## cubic Co2TiGa (Fm-3m, #225), substrate: Fe(001)
r2SCAN results
strain at the best simple match to Fe(001): 1.5 %
strain at the best match to Fe(001) that keeps its symmetry: 1.5 %
strain at the best simple match to Fe(001) that keeps its symmetry: 1.5 %
smallest cell that fits Fe(001) within 2%: 16 Å²